Calculated properties

Compound, Symmetry, System, Theory, Remark, Result
Cu, Fm-3m, "free-standing 0.88 nm thick (110) film, 7 atomic layers, 300 K, current along [001]", r²SCAN, not checked against measurements, ballistic conductance per unit width for a Fermi level shift of -0.2 eV 10.6 G₀/nm; ballistic conductance per unit width for a Fermi level shift of -0.1 eV 10.8 G₀/nm; ballistic conductance per unit width for a Fermi level shift of +0.1 eV 11.0 G₀/nm; ballistic conductance per unit width for a Fermi level shift of +0.2 eV 11.1 G₀/nm
180° domain wall on (11-20) in wurtzite-type AlN containing a N vacancy, -, "inversion boundary with armchair structure, defects carrying charge +1, one in each 107 Å² of the wall plane", r2SCAN+rVV10, "not checked against measurements; uncorrected for its images' field, which can attract the wall", Eb to the domain wall (positive if attractive) 0.225 eV; magnitude of the defect energy difference between the two domains 0.000 eV
MoO2(NH3)(ad) → MoO(NH2)(OH)(ad) step on the Mo/N termination of β-Mo2N(001), -, -, RPBE//rev-vdW-DF2, this method puts whole depositions too far uphill, ΔEr (each adsorbed species calculated separately) 0.52 eV
single-layer MoS2 with an amorphous HfO2 overlayer, -, Hf atom (bonded to 5 O at 1.93 to 2.42 Å and 1 S at 2.92 Å; 1.4 Å into the amorphous HfO2 from the interface) in a stack, HSE06 ΔSCF on HSE06+D3(BJ) geometries, atoms' shifts narrowly missed their lab check; one small model of the interface; the frozen core made Hf's shifts 21% too large in test molecules, Hf 4f binding energy shift relative to the average inside the amorphous HfO2 -0.16 eV